bilayer of α-In2Se3-type Al2Te3 (fourfold side down) in AbBcA CaAbC stacking, stacking sequence read from the bottom up, capital letters denote anions by rev-vdW-DF2 (remark: not checked against measurements; rough, as the gap is nearly or fully closed) => valence band edge referenced to the upper vacuum level -5.706 eV, conduction band minimum relative to the top vacuum level -5.688 eV
bare hexagonal La2O3(0001), F atom (bonded to 3 La of the surface) of reacted SF6 (split into F4S (on La) and 2 × F (on La)), coverage 0.83 per nm² by r2SCAN on r2SCAN+rVV10 geometries (remark: other products may be lower; a little less sure, as it converged slowly) => F Bader charge (core-hole state, incl. hole charge) -0.04 e, screening electrons gained by the adsorbate with the core hole (Bader count, which overstates charge transfer) 0.20
reaction Ru(C6H6)(chd)* → Ru(cyclo[CCHCHCHCHCH])(chd)* + H* on Al-terminated RuAl(100) precovered with 16.1 H per nm², 1.61 nm² cell, chd: 1,3-cyclohexadiene by r2SCAN+rVV10//rev-vdW-DF2 (remark: the same calculation in rev-vdW-DF2 missed its lab check on clean surfaces' barriers; the barrier may be too high, as the path starts above the reactants' lowest state; it binds differently on the clean surface) => difference in gas-referenced transition-state energy between the covered and clean surfaces (covered − clean) -0.23 eV
N2TaTi (I4_1/amd), vacancy-mediated migration of gallium, ordered-alloy cell, substitutional defect at N as a complex with a N monovacancy by optB86b-vdW on r2SCAN geometries (remark: not checked against measurements; activation energies built on it missed their lab check) => barrier to migration parallel to the (001) plane 2.76 eV, E_m (3D), upper bound 2.81 eV, maximum saddle-point energy of the dopant-moving jumps, with the lowest dopant–vacancy pair as zero 2.76 eV
molybdite (molybdic anhydride), argon interstitial by r2SCAN+rVV10 with HSE06 band edges (remark: a lower state may be missing; the carriers may be the host's own) => highest thermodynamically stable charge state 2 e, lowest stable defect charge state 0.00 e
clean (110)-oriented GaAs surface, Hf atom (bonded to 3 N and 5 C) of intact adsorbed HfCp(NMe2)3, θ = 0.74 nm⁻² by r2SCAN ΔSCF on r2SCAN+rVV10 geometries (remark: not checked against measurements; less sure for a transition metal in a compound) => Hf 4f7/2 core-level shift relative to Hf bonded to 3 N and 5 C in gas-phase HfCp(NMe2)3 0.63 eV, initial-state part of the Hf 4f7/2 shift (relative to Hf bonded to 3 N and 5 C in gaseous HfCp(NMe2)3) 1.86 eV, final-state (screening) part of the Hf 4f7/2 shift (relative to Hf bonded to 3 N and 5 C in gaseous HfCp(NMe2)3) -1.23 eV
Si0.5Ge0.5(100)-(2×1), with one H on each dimer atom, after adsorbing 13.1 O per nm², 1.23 nm² cell by r2SCAN+rVV10 (remark: a rebuilt layer, which a real surface needn't reach; one random arrangement of the alloy) => N_broken (back bonds, per cell) 19
HfO2 in the antipolar Pbca structure, dual-substituted on the cation sublattice with 3.12% Mg and 3.12% W, σ = 0, single SQS configuration, Hf30MgWO64 by r2SCAN meta-GGA (remark: not checked against measurements) => smallest pseudocubic lattice constant 4.999 Å, intermediate pseudocubic lattice parameter 5.058 Å, longest pseudocubic lattice parameter 5.219 Å